With DFT (r2SCAN), we obtain for a substitutional Cd impurity at the In site (Cd_In) in Pt-Zn-In compound Pt₉ZnIn₂ in P4/mmm (substitution level 1/4) an electronic DOS in a window of about ±0.4 eV centered on the Fermi energy of 0.726 states/eV per atom.

Calculations on a sheet of LaH2Cl in R-3m (3 layers) with rVV10 yield an ionization energy of 6.4 eV.

Calculations on LiLuSTe(112̄0) surface in P3m1 (slab thickness = 10.2 Å) with r²SCAN+D3(BJ)+SOC yield an electron affinity of 3.0 eV.

Calculations on SnNi₂Se₂S in C2/m with rev-vdW-DF2 (remark: doubtful: it includes the strain energy of another functional's geometry) yield an E_f of -0.4 eV per atom.